DFT results

| formula | space group | case | theory | remark | result |
|---|---|---|---|---|---|
| a-HfO2-coated a-In3GaZn2O8 | - | In atom (bonded to 5 O at 2.06 to 2.20 Å; 2.6 Å from the defect's centre; 3.2 Å into the amorphous In3GaZn2O8 from the interface) at N on O's site with added H (charge +3; spin moment 1 μB; 1.8 Å into the amorphous In3GaZn2O8 from the interface) in a stack | PBEsol ΔSCF on HSE06 geometries | atoms' shifts narrowly missed their lab check; one small model of the interface; includes a wider rearrangement of the stack; atoms move off their sites; a lower structure may be missing | initial-state part of the defect-induced In 3d BE shift (same atom, with vs. without the defect) 0.64 eV; final-state (screening) contribution to the In 3d binding energy shift relative to the same atom in the defect-free structure 0.02 eV |
| zinc-blende InP | F-43m | interstitial In, charge +3, atom: In with 4 P at 2.58 Å and 6 In at 3.17 Å, part of the defect | r²SCAN ΔSCF | such values missed their lab check, which had only other elements; one k-point can split like atoms by about 0.3 eV | initial-state component of the indium 3d XPS chemical shift, referenced to the defect-free host 1.71 eV |